DFT results

Ca₁₅SrBa₂ (C2/m)
functional: GGA-PBE
density of states within about 0.4 eV of the Fermi level: 1.273 states/eV per atom
energy of mixing from SrCa5 and BaCa5 in the C2/m structure: 0.095 meV/atom

WNbS2Se2 (P-6m2)
functional: GGA-PBE
density of states within about 0.4 eV of the Fermi level: 0.395 states/eV per atom